Calculated properties

According to r2SCAN meta-GGA, TlNi8F24 in Pm-3 has a total magnetic moment per atom of 0.33 Bohr magnetons per atom.

According to r2SCAN meta-GGA, SrPt2B2C in I4/mmm has a total magnetic moment per atom of 0.00 Bohr magnetons per atom.

At the r2SCAN meta-GGA level, beta′-MoO3 in P21/c shows a total magnetic moment per atom of 0.00 Bohr magnetons per atom.

At the r2SCAN meta-GGA level, Na4TeO5 in I4 shows a total magnetic moment per atom of 0.00 Bohr magnetons per atom.

At the r²SCAN+rVV10 level, ThSnS in P4/nmm shows a total magnetic moment per atom of 0.00 Bohr magnetons per atom.

At the r2SCAN meta-GGA level, SiSe2 in I-4 shows a total magnetic moment per atom of 0.00 Bohr magnetons per atom.

At the r2SCAN meta-GGA level, Y2Sc3Se5 in R-3m shows a total magnetic moment per atom of 0.00 Bohr magnetons per atom.

At the r²SCAN+rVV10 level, MgBeTe2 in I-42d shows a total magnetic moment per atom of 0.00 Bohr magnetons per atom.

According to r²SCAN+rVV10, TlTaS2 in P-6m2 has a total magnetic moment per atom of 0.00 Bohr magnetons per atom.

At the r2SCAN meta-GGA level, GaSi2P in R3m shows a total magnetic moment per atom of 0.00 Bohr magnetons per atom.

At the r²SCAN+rVV10 level, La3RuN5 in P4/ncc shows a total magnetic moment per atom of 0.00 Bohr magnetons per atom.

At the r²SCAN+rVV10 level, Rb8In27Sb19 in C2 shows a total magnetic moment per atom of 0.00 Bohr magnetons per atom.

At the HSE06 hybrid DFT level, GeAs in Pbam shows a total magnetic moment per atom of 0.00 Bohr magnetons per atom.

At the r2SCAN meta-GGA level, K5Fe8S10 in I4/m (remark: the magnetic order is undecided) shows a total magnetic moment per atom of 0.04 Bohr magnetons per atom.

At the r2SCAN meta-GGA level, NbMo2C2 in R-3m shows a total magnetic moment per atom of 0.00 Bohr magnetons per atom.

According to r2SCAN meta-GGA, MgIn2SiP4 in I-42m has a total magnetic moment per atom of 0.00 Bohr magnetons per atom.

At the r2SCAN meta-GGA level, Li3MgCu2Si2 in P-4m2 shows a total magnetic moment per atom of 0.00 Bohr magnetons per atom.

According to r²SCAN+U, Sr2V3O9 in Cc has a total magnetic moment per atom of 0.00 Bohr magnetons per atom.

At the r²SCAN+rVV10 level, Ag2TeCl6 in P-31m shows a total magnetic moment per atom of 0.00 Bohr magnetons per atom.

At the HSE06+D3 level, WTeSe in C2/m shows a total magnetic moment per atom of 0.00 Bohr magnetons per atom.

At the r2SCAN meta-GGA level, HfB2O5 in P31 shows a total magnetic moment per atom of 0.00 Bohr magnetons per atom.

At the r2SCAN meta-GGA level, MoRe4N3 in P-6m2 shows a total magnetic moment per atom of 0.00 Bohr magnetons per atom.

According to r²SCAN+rVV10, In4GaN5 in Pna21 has a total magnetic moment per atom of 0.00 Bohr magnetons per atom.

At the HSE06 hybrid DFT level, Y3AgCuAuTe6 in P3 shows a total magnetic moment per atom of 0.00 Bohr magnetons per atom.